| compound | symmetry | case | functional | remark | substitution energy [eV] |
|---|---|---|---|---|---|
| SnPtS2Se2 | P3m1 | Bi substituting for Se (site 1 of 4), 1 in 12 | r2SCAN+D3(BJ) | - | 1.06 |
| trigonal CoNi2Si6 | P-3m1 | aluminum replacing silicon (Al_{Si}) (next to 3 Co, 1 Ni and 6 Si), 1-in-24 replacement | PET-OMat-S (machine-learned potential) | - | -0.27 |
| cubic ordered Hf0.75Ti0.25N | Pm-3m | vanadium replacing titanium, 1-in-4 replacement | DFT (PBE) | doubtful: it includes the strain energy of another functional's geometry | 1.69 |
| cubic Ag2O | Pn-3m | N substituting for O, 1 in 8 | vdW-DF-cx | doubtful | 2.65 |